Simulation summary

Mo$_{2}$TiC$_{3}$ [P-6m2, hexagonal], (0001) biaxial strain, ε$_{∥}$ = +4.5%, ε$_{⊥}$ = 0
functional: PBE
average distance from each atom to its closest neighbor: 2.232 angstrom
shortest Mo–neighbor distance in the first coordination shell: 2.202 angstrom
maximum first-shell Mo–neighbour separation r$_{max}$: 2.284 angstrom

ZrSiC2 [P3m1], +2% biaxial strain in the (0001) plane, other dimensions held
functional: PBEsol
average distance from each atom to its closest neighbor: 1.996 angstrom
shortest Zr–neighbor distance in the first coordination shell: 2.122 angstrom
maximum first-shell Zr–neighbour separation r$_{max}$: 2.264 angstrom

Al$_{4}$PAs$_{3}$ [Pmm2, orthorhombic], in the Ga$_{4}$PAs$_{3}$ lattice
functional: PBEsol
average distance from each atom to its closest neighbor: 2.407 angstrom
mean bond length between the Al site and its 4 nearest neighbours: 2.426 angstrom

Ti$_{2}$PbSrO$_{6}$ [P4/mmm, tetragonal], in the SrPbSn$_{2}$O$_{6}$ lattice
functional: r²SCAN
average distance from each atom to its closest neighbor: 2.196 angstrom
mean bond length between the Ti site and its 6 nearest neighbours: 2.034 angstrom

SnSrO$_{3}$ [Pm-3m, cubic], in the SrTiO$_{3}$ lattice
functional: PBEsol
average distance from each atom to its closest neighbor: 2.109 angstrom
mean bond length between the Sn site and its 6 nearest neighbours: 1.948 angstrom

SnVS$_{2}$Se$_{2}$, freestanding sheet
functional: PBE
average distance from each atom to its closest neighbor: 2.483 angstrom
out-of-plane distance between the outermost atoms: 3.257 angstrom
lattice constant a: 3.472 angstrom
b-axis length: 6.512 angstrom
mean bond length between the V site and its 6 nearest neighbours: 2.447 angstrom

wurtzite AlSb [P63mc], +1.5% biaxial strain in the (0001) plane, other dimensions held
functional: PBEsol
average distance from each atom to its closest neighbor: 2.694 angstrom
shortest Al–neighbor distance in the first coordination shell: 2.694 angstrom
maximum first-shell Al–neighbour separation r$_{max}$: 2.698 angstrom

SiGe$_{3}$O$_{8}$ [C2, monoclinic], +2% axial strain along [010] at fixed cross-section
functional: r²SCAN
average distance from each atom to its closest neighbor: 1.694 angstrom
shortest O–neighbor distance in the first coordination shell: 1.622 angstrom
maximum first-shell O–neighbour separation r$_{max}$: 1.750 angstrom

VTe2, sheet, +2.25% uniaxial strain in its plane, at right angles to a shortest lattice vector
functional: PBE
average distance from each atom to its closest neighbor: 2.708 angstrom
out-of-plane distance between the outermost atoms: 3.439 angstrom
shortest Te–neighbor distance in the first coordination shell: 2.708 angstrom
maximum first-shell Te–neighbour separation r$_{max}$: 2.728 angstrom
transverse in-plane strain ε$_{trans}$: -0.433 %

MgGePb$_{2}$N$_{4}$ [I-4, tetragonal], in the MgGeSn$_{2}$N$_{4}$ lattice
functional: LDA
average distance from each atom to its closest neighbor: 1.976 angstrom
mean bond length between the Pb site and its 4 nearest neighbours: 2.277 angstrom

Si$_{2}$GeO$_{6}$ [C222, orthorhombic], (001) biaxial strain, ε$_{∥}$ = +2%, ε$_{⊥}$ = 0
functional: LDA
average distance from each atom to its closest neighbor: 1.635 angstrom
shortest Si–neighbor distance in the first coordination shell: 1.622 angstrom
maximum first-shell Si–neighbour separation r$_{max}$: 1.624 angstrom

ZrSi$_{3}$O$_{8}$ [P3m1, trigonal], in the GeSi$_{3}$O$_{8}$ lattice
functional: PBEsol
average distance from each atom to its closest neighbor: 1.587 angstrom
mean bond length between the Zr site and its 4 nearest neighbours: 1.851 angstrom

AlGaTe$_{2}$, freestanding sheet, in-plane strain: +0.8%, biaxial
functional: PBEsol
average distance from each atom to its closest neighbor: 2.576 angstrom
out-of-plane distance between the outermost atoms: 5.017 angstrom
shortest Al–neighbor distance in the first coordination shell: 2.476 angstrom
maximum first-shell Al–neighbour separation r$_{max}$: 2.676 angstrom

Ti$_{2}$LaNaO$_{6}$ [P4/mmm, tetragonal], (110) biaxial strain, ε$_{∥}$ = +2%, ε$_{⊥}$ = 0
functional: r²SCAN
average distance from each atom to its closest neighbor: 2.111 angstrom
shortest Na–neighbor distance in the first coordination shell: 2.734 angstrom
maximum first-shell Na–neighbour separation r$_{max}$: 2.891 angstrom

WSSe, freestanding sheet, in-plane strain: -0.8%, biaxial
functional: r²SCAN
average distance from each atom to its closest neighbor: 2.449 angstrom
out-of-plane distance between the outermost atoms: 3.241 angstrom
shortest W–neighbor distance in the first coordination shell: 2.412 angstrom
maximum first-shell W–neighbour separation r$_{max}$: 2.524 angstrom

SnPbCs$_{2}$I$_{6}$ [P4/m, tetragonal], (001) biaxial strain, ε$_{∥}$ = -3.6%, ε$_{⊥}$ = 0
functional: PBEsol
average distance from each atom to its closest neighbor: 3.201 angstrom
shortest Cs–neighbor distance in the first coordination shell: 3.757 angstrom
maximum first-shell Cs–neighbour separation r$_{max}$: 4.126 angstrom

hexagonal BiK$_{3}$ [P6$_{3}$/mmc, hexagonal], in the K$_{3}$Sb lattice
functional: r²SCAN
average distance from each atom to its closest neighbor: 3.548 angstrom
mean bond length between the Bi site and its 11 nearest neighbours: 3.759 angstrom

cubic Cs3Sb [Fm-3m], +2.4% uniaxial strain along [110], other dimensions held
functional: PBEsol
average distance from each atom to its closest neighbor: 3.914 angstrom
shortest Sb–neighbor distance in the first coordination shell: 3.912 angstrom
maximum first-shell Sb–neighbour separation r$_{max}$: 3.983 angstrom

Co$_{6}$MoW [P-6m2, hexagonal], +1.8% shear, axes [1-100] and [0001]
functional: PBEsol
average distance from each atom to its closest neighbor: 2.454 angstrom
shortest W–neighbor distance in the first coordination shell: 2.495 angstrom
maximum first-shell W–neighbour separation r$_{max}$: 2.537 angstrom

Ti$_{2}$ZrHfO$_{8}$ [Cm, monoclinic], -3% axial strain along [010] at fixed cross-section
functional: r²SCAN
average distance from each atom to its closest neighbor: 1.886 angstrom
shortest Ti–neighbor distance in the first coordination shell: 1.745 angstrom
maximum first-shell Ti–neighbour separation r$_{max}$: 2.030 angstrom

SbPF$_{10}$ [P-1, triclinic], in the BiPF$_{10}$ lattice
functional: PBE+D3(BJ)
average distance from each atom to its closest neighbor: 1.747 angstrom
mean bond length between the Sb site and its 6 nearest neighbours: 1.940 angstrom

HfO$_{2}$ [Pca2$_{1}$, orthorhombic], (001) biaxial strain, ε$_{∥}$ = +3%, ε$_{⊥}$ = 0
functional: PBEsol
average distance from each atom to its closest neighbor: 2.071 angstrom
shortest O–neighbor distance in the first coordination shell: 2.053 angstrom
maximum first-shell O–neighbour separation r$_{max}$: 2.389 angstrom

GeCr2SiTe6 [R3], +1.5% shear strain between [1-100] and [11-20]
functional: rVV10
average distance from each atom to its closest neighbor: 2.596 angstrom
shortest Ge–neighbor distance in the first coordination shell: 2.369 angstrom
maximum first-shell Ge–neighbour separation r$_{max}$: 2.661 angstrom

HfSnSi$_{2}$O$_{8}$ [Pmmm, orthorhombic], in the SnGeSi$_{2}$O$_{8}$ lattice
functional: PBE
average distance from each atom to its closest neighbor: 1.846 angstrom
mean bond length between the Hf site and its 6 nearest neighbours: 1.986 angstrom